Computed values

formula & symmetry & functional & result \\
\hline
cubic AgLaPd$_{4}$ & F-43m & r²SCAN & Im ε$_{inter}$ at ħω = 0.5 eV 73; Im ε$_{inter}$ at ħω = 0.75 eV 39; Im ε$_{inter}$ at ħω = 1 eV 28; Im ε$_{inter}$ at ħω = 1.25 eV 18; Im ε$_{inter}$ at ħω = 1.5 eV 21; Im ε$_{inter}$ at ħω = 2 eV 17 \\
orthorhombic CsH$_{5}$N$_{2}$O$_{6}$S$_{2}$ & P2$_{1}$2$_{1}$2$_{1}$ & r2SCAN+rVV10 & N–H nearest-neighbor distance 1.02 angstrom; S–O nearest-neighbor distance 1.44 angstrom; Cs–O nearest-neighbor distance 3.07 angstrom \\
tetragonal Au$_{3}$Ca$_{2}$Si$_{4}$Zn & P-4m2 & r²SCAN & DOS at E$_{F}$ 0.26 per eV per atom \\
orthorhombic NiO$_{4}$V & Imma & HSE & maximum absolute local magnetic moment on Ni (atomic-sphere integration) 0.91 μB \\